{"compound": "monoclinic zirconium dioxide", "system": "Se incorporated on the O sublattice (Se_O), charge 0, on the O site with 3 Zr at 2.05 to 2.16 Å", "method": "r²SCAN", "Bader partial charge q on one zirconium atom lying 2.9 Å from the defect center [e]": 2.63, "q_Bader(O) averaged over 2 atoms 3.0 Å from the defect center [e]": -1.35, "q_Bader(O) averaged over 2 atoms 3.2 Å from the defect center [e]": -1.31, "Bader partial charge q on one zirconium atom lying 3.2 Å from the defect center [e]": 2.66, "Bader partial charge q on one zirconium atom lying 3.4 Å from the defect center [e]": 2.66, "Bader partial charge q on one oxygen atom lying 3.9 Å from the defect center [e]": -1.35}